Calculated properties

[SevenNet-0 (machine-learned potential)] Ca3Cu2Ni2As4 [P-3m1], Ca-site Hf (HfCa) (next to 6 As and 6 Cu), 1 in every 9 substituted: substitution energy = 0.81 eV
[OFR2] Sc2Ir3Ga [P-3m1], Ga-site Sn (SnGa), 1 in every 6 substituted (remark: doubtful: it includes the strain energy of another functional's geometry): substitution energy = 0.74 eV
[PET-OMat-S (machine-learned potential)] Cs2BaCd2Te4 [P-1], Se substituting for Te (3-fold site), 1 in 12: substitution energy = -0.23 eV
[DFT (PBEsol)] Pd9Al2Bi [P4/mmm], Cu substituting for Pd (site 1 of 4), 1 in 36: substitution energy = 0.55 eV
[PET-OMAD-S (machine-learned potential)] D022 niobium trialuminide, Nb-site Mg (MgNb), 1 in every 9 substituted: substitution energy = 2.15 eV
[DFT-LDA] double perovskite strontium aluminum tantalate, Al-site Sb (SbAl), 1 in every 4 substituted (remark: doubtful: it includes the strain energy of another functional's geometry): substitution energy = 7.56 eV
[r²SCAN+rVV10] NbMo3SSe7 [P3m1], S-site Cl (ClS), 1 in every 4 substituted: substitution energy = 0.69 eV
[SevenNet-0 (machine-learned potential)] B2 rhodium aluminide [Pm-3m], Al-site Nb (NbAl), 1 in every 16 substituted: substitution energy = 1.78 eV